Simulation summary

Hg2WO4 in C2/c by r2SCAN+rVV10 -> shear modulus 20 GPa, Young's modulus (Y) 56 GPa
YMgNi in Cmcm, No. 63 by r²SCAN -> shear modulus 29 GPa, Young's modulus (Y) 75 GPa
Sr₂Pt₂Ga in C2/c, No. 15 by r²SCAN -> shear modulus 33 GPa, Young's modulus (Y) 87 GPa
perovskite PbRuO₃ in Pnma, No. 62 by r²SCAN -> shear modulus 60 GPa, Young's modulus (Y) 164 GPa